Calculated properties

Crystal	Space group	Case	Method	Remark	Result
the reaction SiH3Cl* → SiH2Cl* + H* on Ru/Si-terminated CsCl-type RuSi(110) precovered with 2.1 tmm per nm²	-	0.97 nm² cell, tmm: trimethylenemethane	harmonic transition-state theory on r2SCAN+rVV10//rev-vdW-DF2	the same calculation in rev-vdW-DF2 missed its lab check on clean surfaces' barriers; it may split as it lands	log10(k<sub>f</sub>/s⁻¹) at 200 °C 9.6; log10(k<sub>f</sub>/s⁻¹) at 300 °C 10.3; log10(k<sub>f</sub>/s⁻¹) at 400 °C 10.7
Ir(100) with adsorbed CHC	-	-	rev-vdW-DF2	-	minimum bond length from adsorbed-species carbon to surface iridium 1.99 Å; carbon–carbon bond length in the adsorbate 1.41 Å; C–H bond distance in the adsorbate 1.09 Å
Si(111) slab with F surface coverage of 2.6 atoms per square nanometre, built from the bare (2×2) surface with adatoms and rest atoms	-	removal of one surface atom as SiF2(g), 1.53 nm^2 surface supercell	r2SCAN+rVV10	not checked against measurements; a rebuilt layer, which a real surface needn't reach; an upper bound	lowest-energy removal cost among the sites examined, any ligands taken off the surface 3.86 eV
hydroxylated monoclinic HfO2(-111), with 2.3 terminal OH and 2.3 bridging OH per nm²	-	Co atom (in C5H5Co; bonded to 5 C, and to 2 O of the surface) of the adsorbed product of the step O-H* + CoCp2 → O-Co(C5H5)* + CpH, coverage 0.76 per nm²	r2SCAN on r2SCAN+rVV10 geometries	the product may have lower forms	atoms-in-molecules (AIM) charge on Co in the ground state 0.83 e; local spin magnetic moment on Co in the ground state 0.89 Bohr magnetons
CuI(110)	-	reaction Cu(PMe3)* + I* → Cu vacancy + CuI(PMe3)(g) at a top Cu atom (originally bonded to 3 I), 1.52 nm² cell	HSE06-D3(BJ)//r2SCAN+rVV10	not checked against measurements; includes a rearrangement of the surface; the vacancy's form may be peculiar to r2SCAN+rVV10	energy cost of releasing the etch product from the surface into the gas phase 3.62 eV
aluminum in place of silicon close to where SiO<sub>2</sub> meets the polar surfaces of the 4H polytype of SiC	-	5.9 Å inside 4H-SiC from interface 1, where its Si face (0001) meets SiO<sub>2</sub>, site bonded to 4 C	r2SCAN	one site in one model; shallow levels aren't counted	favored charge state with the Fermi energy at the 4H-SiC VBM 0.00 e; defect charge state with the Fermi level at the conduction band edge of 4H-SiC -1 e
zinc-blende InP	F-43m	C on P's site next to a vacancy of P, in its lowest form at each charge	DD-r2SCAN	-	lowest principal value of the defect elastic dipole, q = +2, Fermi energy at the valence-band maximum (expansion positive) 0.2 eV; median eigenvalue of P<sub>ij</sub> for q = +2 and E<sub>F</sub> = E<sub>v</sub> (positive = lattice expansion) 0.3 eV; P<sub>max</sub>(q = +2, E<sub>F</sub> = E<sub>VBM</sub>), largest eigenvalue of the elastic dipole tensor (positive = expansion) 2.9 eV
gas-phase formation of Sn(CH<sub>3</sub>)<sub>3</sub>I and CH<sub>4</sub> from Sn(CH<sub>3</sub>)<sub>4</sub> and HI by protonolysis	-	-	r2SCAN-D4//ωB97X-D3(BJ)	the same calculation in ωB97M-V missed its lab check on activation energies	activation enthalpy ΔH‡ at 298 K for the singlet pathway from isolated reactants 57.3 kJ mol⁻¹
clean, dimerized Si<sub>0.5</sub>Ge<sub>0.5</sub>(100) with p(2x2) dimer buckling	-	Al atom (bonded to 3 Cl, and to Ge of the surface) of intact adsorbed AlCl3, θ = 0.82 nm⁻²	PBEsol ΔSCF on r2SCAN+rVV10 geometries	not checked against measurements; one random arrangement of the alloy	Al 2p3/2 core-level shift with respect to Al bound to 3 Cl atoms in gaseous AlCl<sub>3</sub> -3.25 eV
(101) surface of α-cristobalite SiO<sub>2</sub> with 4.9 Q³ silanols/nm²	-	band of the symmetric C-H stretch of CH3 bonded to Al (2 modes per cell) at the reacting site after the step Hf-O-H* + AlMe3 → Hf-O-AlMe2* + CH4 (earlier: HfCl4 binds at O-H and loses Cl as HCl, then H2O replaces the grafted group's Cl with OH, releasing HCl (three times)), supercell cross-section 1.6 nm²	rev-vdW-DF2	such values missed their lab check in r2SCAN+rVV10; the product may have lower forms	harmonic band position averaged over modes with intensities as weights 2913 cm-1
Pt(111)-supported Ta5 cluster	-	not reacted with the substrate	PBEsol	the same calculation in r2SCAN+rVV10 missed its lab check; rests on an intact structure that is metastable against reacting with the surface	energy change on going from the flat-lying to the heaped or upright form 0.78 eV
vacancy-compensated Pr-doped Pca2₁ HfO<sub>2</sub>, Pr on 6.25% of cation sites and vacancies on 1.56% of O sites	-	zero external stress, single Hf<sub>30</sub>Pr<sub>2</sub>O<sub>63</sub> SQS cell, lowest-lying free (unconstrained) switching path found, 32-f.u. cell	r2SCAN	not checked against measurements	ΔE<sub>sw</sub> (switching barrier) 51.3 meV per formula unit
gas-phase dissociation MnEt(CO)4 → Mn(CO)4 + C2H5	-	-	r2SCAN-D4//ωB97X-D3(BJ)	not checked against measurements; a ground state's spin is unsure	energy required to break the bond at T = 0 K 2.49 eV
single Re adatom on the Ta(110) surface	-	-	r2SCAN+rVV10	this method missed its lab check on barriers	lowest hopping diffusion barrier 0.888 eV
nitrogen vacancy near the SiO<sub>2</sub>/GaN(1-100) interface	-	0.5 Å into the GaN from interface 1, at a site bonded to 3 Ga + 1 Si, Fermi level at the VBM of GaN, against N2 molecules	HISS	one site in one model; not checked against measurements	E<sub>form</sub>(q = -1) 7.73 eV; E<sub>form</sub>(q = -2) 12.38 eV; E<sub>form</sub>(q = -3) 17.68 eV
reaction 73/5 CuAl(s) + Cu(P(CH3)3)(acac)(g) → 26/15 Cu9Al4(s) + 2/3 Al2O3(s) + 4/3 Al4C3(s) + AlP(s) + 4 CH4(g)	-	acac: acetylacetonate	RPBE//rev-vdW-DF2	this method missed its lab check, putting depositions too far uphill	reaction energy without zero-point or thermal corrections -7.88 eV; Gibbs reaction energy at 200 °C, all gases at 1 bar each -9.38 eV; Gibbs reaction energy at 300 °C, all gases at 1 bar each -9.62 eV; Gibbs reaction energy at 400 °C, all gases at 1 bar each -9.86 eV
tantalum trialuminide (Al<sub>3</sub>Ta)	I4/mmm	added Ta atom, on the Al sublattice, displacing the host Al, D0_22 type	PBEsol + dilute-defect thermodynamics	not checked against measurements; a host atom left its site as it relaxed; may not be converged with the cell's size	E<sub>f</sub>,eff (low T, stoichiometric composition) 5.33 eV
polar orthorhombic (Pca21) HfO<sub>2</sub> with Mg on 3.12% of the cation sites and Mo on 3.12% of the cation sites	-	0 GPa, Hf<sub>30</sub>MgMoO<sub>64</sub> quasirandom supercell, single configuration	r2SCAN+rVV10	-	cell volume normalised by the number of cation sites 32.98 Å3; average polar distortion amplitude per anion, measured from the fluorite positions 0.282 Å
aqueous half-reaction [Ce(C<sub>10</sub>H<sub>12</sub>N<sub>2</sub>O<sub>8</sub>)(H<sub>2</sub>O)<sub>2</sub>] + e⁻ ⇌ [Ce(C<sub>10</sub>H<sub>12</sub>N<sub>2</sub>O<sub>8</sub>)(H<sub>2</sub>O)<sub>2</sub>]⁻	-	ligand, in any protonation state: ethylenediaminetetraacetate	r2SCAN-D4/SMD//B3LYP-D4 with 12 explicit outer waters	the method's mean absolute error on like measurements is 0.30 V; Ce's f orbital was held fixed, which can move it by several kJ/mol	E°_red (vs. SHE) -0.03 V
clean NiAl(110) surface	-	ordered monolayer of the thiol C18H38S (R-SH → RS* + ½ H2, R = octadecyl), coverage 3.46 molecules nm⁻², 2 per surface cell	r2SCAN+rVV10 on rev-vdW-DF2 geometries	not checked against measurements	grafting energy per molecule from the vapour onto the ungrafted surface (favourable when negative) -2.74 eV; substrate work function before coating 4.88 eV
amorphous phase of In-Ga-Zn-O with 2:1:2 cation stoichiometry	-	O atom (bonded to 2 In and 2 Zn; 2.67 Å from the defect) at an O vacancy (charge 0; the missing O was bonded to 2 In, 1 Ga and 1 Zn; nearest metals Zn at 1.5 Å, Ga at 1.6 Å, In at 2.7 Å, In at 2.7 Å and Zn at 3.2 Å)	r2SCAN	not checked against measurements; a learned potential made the glass; with the core hole its sign may differ	initial-state oxygen 1s core-electron binding energy minus its mean value in the film without defects -0.11 eV; defect-induced initial-state shift in the O 1s binding energy of the same atom 0.24 eV
acid dissociation [Ca(C<sub>2</sub>O<sub>4</sub>)(H<sub>2</sub>O)<sub>6</sub>] ⇌ [Ca(C<sub>2</sub>O<sub>4</sub>)(OH)(H<sub>2</sub>O)<sub>5</sub>]⁻ + H⁺ in water	-	ligand, in any protonation state: oxalate	PBE0-D3(BJ)/SMD//B3LYP-D4 with 12 explicit outer waters	the same calculation in ωB97M-V/SMD missed its lab check; the method's mean absolute error on like measurements is 2.2 log units	acid dissociation exponent at 25 °C 12.2
amorphous In-Ga-Zn oxide (In:Ga:Zn = 1:3:2)	-	O atom (bonded to 1 In and 2 Ga; 3.92 Å from the defect) (the higher in coupling of 2 such) at interstitial H (charge +1; as a hydroxyl; nearest metals Ga at 2.4 Å, Ga at 2.5 Å, Ga at 2.5 Å, Zn at 2.6 Å and In at 3.1 Å)	HSE06 on r2SCAN geometries	such values missed their lab check; a learned potential made the glass	¹⁷O C_Q 6.16 MHz
4H-silicon carbide	-	phosphorus–oxygen defect pair (P<sub>C</sub>–O<sub>i</sub>), 4H polytype, charge 0, spin 1/2, on the quasi-cubic site of C, about C1 symmetry, nucleus: P with 1 O at 1.56 Å and 3 Si at 2.11 to 2.14 Å, part of the defect, 2.91 Å from the atom with the most spin	DD-PBE0 on HSE06 geometries	this charge is never the stable one; probably depends on the cell's size; sensitive to the k-mesh; the isotropic part lacks core polarization	³¹P isotropic hyperfine interaction a<sub>iso</sub> 126 MHz; axial hyperfine parameter b of phosphorus-31 (with A∥ = a + 2b) 17.4 MHz
Mo lattice diffusion in bcc W	-	-	PBEsol	the same calculation in r2SCAN missed its lab check	Mo_W–V_W pair migration barrier 1.73 eV
aqueous-phase oxidation of In(OH)<sub>2</sub>(H<sub>2</sub>O)-PH<sub>2</sub> (a model cluster for InP) with H<sub>2</sub>O<sub>2</sub> at the In-P bond	-	non-concerted oxidation, 1 mol dm⁻³ etchant, no further explicit water molecules	ωB97M-V/SMD//B3LYP-D4	this method missed its lab check; the change with temperature is unreliable; B3LYP-D4 and ωB97M-V disagree, so the saddle may be misplaced; probably too high, as this functional overestimates saddles with a long O-O bond; the metal has fewer neighbors than in many solids, so may react far more easily than its film; the metal may hold too few waters; ωB97M-V's barriers on metals are below measured ones	Gibbs free energy barrier at 80 °C (largest rise from the reactants or any preceding minimum) 138.0 kJ mol⁻¹; log10 of the reaction rate per bond in 1/s from the Eyring equation at 80 °C with 1 M etchant -7.5
gas-phase Pt(CH<sub>3</sub>)<sub>2</sub>(CO)<sub>2</sub> + NH<sub>2</sub> → Pt(CH<sub>2</sub>)(CH<sub>3</sub>)(CO)<sub>2</sub> + NH<sub>3</sub> abstraction transition state	-	S = 1/2 pathway	ωB97X-D3(BJ)	-	r(C–H) for the bond being broken 1.28 Å; Mayer bond order (MBO) of the C–H bond being broken 0.59; interatomic distance R(N-H) of the incipient bond 1.32 Å; Mayer bond order of the forming N-H bond 0.47
wurtzite AlN	P63mc	B on Al's site next to interstitial N, charge 0, spin 1/2, about Cs symmetry, nucleus: Al with 4 N at 1.86 to 1.88 Å, 2.93 Å from the atom with the most spin	PBEsol on HSE06 geometries	-	e²qQ/h of ²⁷Al 5.20 MHz; Voronoi atomic spin population ρ 0.004 electrons
TS3 structure on the aqueous-phase pathway for Si–Ge scission of SiH<sub>2</sub>(GeH<sub>3</sub>)-GeH<sub>3</sub> (a molecular model of SiGe) by the OH⁻ anion	-	2 further explicit waters, etchant at 1 mol/L, associative path; at this point: H transfer	B3LYP-D4/C-PCM	-	Si–Ge_LG distance (LG: leaving group) 4.103 Å; unsigned wavenumber of the imaginary mode 1306 cm-1
amorphous phase of In-Ga-Zn-O with 3:1:1 cation stoichiometry	-	O atom (bonded to 2 In and 2 Zn; 3.06 Å from the defect) at interstitial H (charge -1; as H on metal; nearest metals In at 1.9 Å, In at 1.9 Å, Ga at 3.2 Å, Ga at 3.3 Å and Ga at 3.3 Å)	HSE06 on r2SCAN geometries	such values missed their lab check; a learned potential made the glass; usually not the lowest form at this charge; the sign means little, as η is near 1	¹⁷O C_Q 2.99 MHz
Ge(100)-p(2×2) (clean, buckled dimers)	-	C atom (bonded to H and 2 C) of intact adsorbed pyrrole, θ = 0.78 nm⁻²	HSE06 ΔSCF on r2SCAN+rVV10 geometries	less sure, as electrons probably drifted into a level that the hole pulls down	E<sub>B</sub>(C 1s) (adsorbate-free surface E<sub>vac</sub> = 0, calibrated to one experimental line) 289.59 eV
thermal ALD of Mo on Mo(110) from Mo(PhMe)2, then O2, then CH3OH	-	doses: 10 Pa for 2 s then 100 Pa for 10 s then 100 Pa for 10 s, with 5 s purges	a mean-field microkinetic model on optB88-vdW//rev-vdW-DF2 (worse than guessing on published processes)	this model missed its lab check; depends on steps whose barriers are unknown; the model has no sink for the precursor's carbon, so any that stays limits growth; saturation is unsure, as dense layers rebuild the surface; the window has gaps	bottom of the ALD process temperature window, scan of 50–400 °C 125 °C